Calculated properties

We ran DFT-LDA on NiCuAg3 [Cm, no. 8] (remark: doubtful: it includes the strain energy of another functional's geometry) and found that its energy of mixing from NiCu4 and NiAg4 in the I4/m structure is 51.86 meV/atom.